Computed values

HSE06 on r²SCAN geometries gives the silicon recoil atom in ordered Si₀.₅Ge₀.₅ (No. 216) (E_PKA = 9.95 eV, single run, coordination 4 Ge, 144-atom box, 0 K, recoil angle ≈3° to [-1-1-1] and 68° to a PKA-to-neighbor bond vector, impact parameter b = 2.1 Å for Ge 4.1 Å ahead) (remark: not checked against measurements) a stored defect energy after relaxation of 7.22 eV. r²SCAN molecular dynamics predicts that the oxygen recoil atom in Al₂O₃ (α-Al2O3 structure type, 4 coordinating Al atoms, supercell of 190 atoms at 0 K, momentum imparted along [0.96 -1 0.04 0.74], 29° from the vector to a coordinating atom, O atom 2.6 Å ahead lying 0.8 Å off the recoil line) (remark: not checked against measurements) has an E_stored (relaxed defects, E_PKA = 46.9 eV) of 11.25 eV and an E_stored (relaxed defects, E_PKA = 51.4 eV) of 11.68 eV. r²SCAN molecular dynamics predicts that the silicon recoil atom in SiC (No. 186) (4H structure, one of the nonequivalent lattice sites, 4-fold coordinated by C, 192-atom simulation cell, T = 0 K, initial velocity along [0 1 -1 0.21] at 68° to a nearest-neighbor direction, aimed 1.7 Å wide of the Si atom 2.6 Å ahead) (remark: not checked against measurements) has an E_stored (relaxed defects, E_PKA = 24.8 eV) of 14.27 eV.